Calculations on TiRu2IrAl2 (Cmmm) with r²SCAN (remark: without LO-TO splitting) yield a highest-frequency Γ mode without LO–TO splitting of 363 cm^-1.